Calculated properties

When an unsupported 6-cation-layer ZrO2 (-111) slab cleaved from the monoclinic P21/c phase (with 2 H2O taken up on each face, doped with 1 La for Zr and 1 interstitial H per 44 Å² cell, dopants in the second cation layer) is calculated with LDA on r2SCAN+rVV10 geometries (remark: the same calculation in r2SCAN+rVV10 missed its lab check), the E_seg(La) relative to mid-slab sites (negative if the segregated site is preferred) is -0.174 eV per La. We ran one-shot HSE06 on r2SCAN+rVV10 orbitals and geometries on a freestanding Hf0.5Zr0.5O2 membrane with (111) faces and 6 cation layers, derived from the polar oIII polymorph (Pca2_1) (polar axis c, Hf and Zr in alternate planes, with 1 × (OH⁻ added on the positive face and H⁺ added on the negative face), doped with 1 La for Hf and 1 interstitial H per 45 Å² cell, dopants in the outermost cation layer at the polarization's positive face) (remark: the same calculation in r2SCAN+rVV10 missed its lab check) and found that its E_seg(La) relative to mid-slab sites (negative if the segregated site is preferred) is -2.700 eV per La. We ran one-shot HSE06 on r2SCAN+rVV10 orbitals and geometries on a freestanding (10-10)-oriented film of wurtzite AlN (P63mc, 6 cation layers thick) (3×2 cell, bare, doped with 1 La for Al per 92 Å² cell, dopants in the outermost cation layer) (remark: the same calculation in r2SCAN+rVV10 missed its lab check) and found that its E_seg(La) relative to mid-slab sites (negative if the segregated site is preferred) is -4.223 eV per La.